With r²SCAN, we obtain for a Ga atom (neighbours O at 1.86, 1.87, 1.89 and 2.18 Å; H at 1.72 Å; nearest metal Ga at 2.87 Å; 1.72 Å from the defect) at an O vacancy holding one H (charge -1; as H on metal; the missing O was bonded to 2 Ga and 1 Zn; nearest metals Ga at 1.8 Å, Ga at 1.9 Å, Ga at 3.1 Å, Ga at 3.1 Å and Zn at 3.3 Å) in Ga-Zn-O in the amorphous phase (Ga:Zn at. ratio 2:1) (remark: not checked against measurements; a learned potential made the glass; metals trap two of the electrons; without the cell's charged background, about 0.2 eV higher per unit of positive charge; with the core hole its sign may differ) an initial-state Ga 1s binding-energy shift (relative to its element's mean in the defect-free film) of 0.67 eV and an initial-state Ga 1s binding-energy shift (relative to the same atom without the defect) of 0.62 eV.